Computed values

Within LDA, cubic CoZrF6 (+2% biaxial strain in the (110) plane) is found to have a magnetic moment per atom of 0.38 Bohr magnetons per atom.